When tetragonal (P42/nmc) HfO2 with Sm on 6.25% of the cation sites and compensating vacancies on 1.56% of the O sites (stress-free, one quasi-random Hf30Sm2O63 cell) is calculated with LDA (remark: the same calculation in r2SCAN+rVV10 missed its lab check; the tetragonal cell is distorted, and is tetragonal only on average), the E − E_Pca2_1 is 18.8 meV per formula unit.
When tetragonal (P42/nmc) Hf0.5Zr0.5O2 with La on 6.25% of the cation sites and compensating vacancies on 1.56% of the O sites (stress-free, one quasi-random Hf15Zr15La2O63 cell) is calculated with r2SCAN (remark: the same calculation in r2SCAN+rVV10 missed its lab check; the tetragonal cell is distorted, and is tetragonal only on average), the E − E_Pca2_1 is 18.8 meV per formula unit.
When antipolar orthorhombic (Pbca) ZrO2 with Y on 12.5% of the cation sites and compensating vacancies on 3.12% of the O sites, with the dopants clustered on neighbouring sites (stress-free, Zr28Y4O62 cell) is calculated with HSE06 on r2SCAN+rVV10 geometries (remark: not checked against measurements; the polar phase is strongly distorted), the E − E_Pca2_1 is -3.0 meV per formula unit.
When monoclinic HfO2, space group P21/c, with Gd on 3.12% and Ta on 3.12% of cation sites (stress-free, one quasi-random Hf30GdTaO64 cell) is calculated with PBEsol (remark: not checked against measurements), the E − E_Pca2_1 is -56.1 meV per formula unit.
When Hf0.5Zr0.5O2 in the centrosymmetric orthorhombic Pbcn structure with tantalum substituting for 6.25% of the cations and nitrogen for 3.12% of the anions (stress-free, one quasi-random Hf15Zr15Ta2O62N2 cell) is calculated with r2SCAN (remark: not checked against measurements), the E − E_Pca2_1 is 33.8 meV per formula unit.
When ZrO2:Al,Si (P21/c monoclinic), Al on 12.5% and Si on 6.25% of cation sites, compensating vacancies on 3.12% of O sites (stress-free, one quasi-random Zr26Al4Si2O62 cell) is calculated with r2SCAN+rVV10 (remark: not checked against measurements; the polar phase is strongly distorted), the E − E_Pca2_1 is -81.8 meV per formula unit.
We ran r2SCAN+rVV10 on antipolar orthorhombic (Pbca) HfO2 with Gd on 6.25% of the cation sites and Ta on 6.25% of the cation sites (stress-free, one quasi-random Hf28Gd2Ta2O64 cell) (remark: not checked against measurements) and found that its E − E_Pca2_1 is -19.4 meV per formula unit.
We ran PBEsol on N-doped m-ZrO2 (P21/c), 6.25% of anion sites substituted, with 3.12% compensating O vacancies (stress-free, Zr32O58N4 cell) (remark: not checked against measurements; the polar phase is strongly distorted; a more distorted form of the stress-free polar phase is lower) and found that its E − E_Pca2_1 is -70.5 meV per formula unit.
We ran LDA on Y-doped tetragonal (P42/nmc) ZrO2 with Y on 6.25% of cation sites and compensating vacancies on 1.56% of O sites (stress-free, one quasi-random Zr30Y2O63 cell) (remark: the same calculation in r2SCAN+rVV10 missed its lab check) and found that its E − E_Pca2_1 is -22.9 meV per formula unit.
When HfO2:La,Y (P21/c monoclinic), La on 6.25% and Y on 6.25% of cation sites, compensating vacancies on 3.12% of O sites (stress-free, one quasi-random Hf28La2Y2O62 cell) is calculated with LDA (remark: not checked against measurements), the E − E_Pca2_1 is -13.2 meV per formula unit.
When the tetragonal polymorph of HfO2 (P42/nmc) with 12.5% of its cation sites taken by Y and 12.5% by Nb (stress-free, one quasi-random Hf24Y4Nb4O64 cell) is calculated with r2SCAN+rVV10 (remark: this method missed its lab check), the E − E_Pca2_1 is 8.8 meV per formula unit.
When tetragonal (P42/nmc) Hf0.5Zr0.5O2 with Y on 12.5% of the cation sites and Ta on 12.5% of the cation sites (stress-free, one quasi-random Hf12Zr12Y4Ta4O64 cell) is calculated with PBEsol (remark: the same calculation in r2SCAN+rVV10 missed its lab check), the E − E_Pca2_1 is 5.5 meV per formula unit.
When tetragonal (P42/nmc) ZrO2 with Ga on 3.12% of the cation sites, Sc on 3.12% of the cation sites and compensating vacancies on 1.56% of the O sites (stress-free, one quasi-random Zr30GaScO63 cell) is calculated with HSE06 on r2SCAN+rVV10 geometries (remark: the same calculation in r2SCAN+rVV10 missed its lab check), the E − E_Pca2_1 is 8.7 meV per formula unit.
We ran r2SCAN on C-doped orthorhombic Pbcn Hf0.5Zr0.5O2 with 6.25% of cation sites doped (stress-free, one quasi-random Hf15Zr15C2O64 cell) (remark: not checked against measurements) and found that its E − E_Pca2_1 is 101.7 meV per formula unit.
When Al-doped tetragonal (P42/nmc) HfO2 with Al on 18.8% of cation sites and compensating vacancies on 4.69% of O sites (stress-free, one quasi-random Hf26Al6O61 cell) is calculated with LDA (remark: the same calculation in r2SCAN+rVV10 missed its lab check; the polar phase is strongly distorted; the tetragonal cell is distorted, and is tetragonal only on average), the E − E_Pca2_1 is -78.5 meV per formula unit.
When monoclinic HfO2, space group P21/c, with In on 12.5% and Ta on 12.5% of cation sites (stress-free, one quasi-random Hf24In4Ta4O64 cell) is calculated with PBEsol (remark: not checked against measurements), the E − E_Pca2_1 is -47.1 meV per formula unit.